Computed values

Al2Ag3Zn3 in P-62m, No. 189 by optB88-vdW (remark: doubtful: it includes the strain energy of another functional's geometry) -> ΔH_f 0.04 eV atom⁻¹